First-principles data

PW91 gives CuAu-ordered GaAlN2 (P-4m2, tetragonal) a ΔHf of -0.91 eV/atom.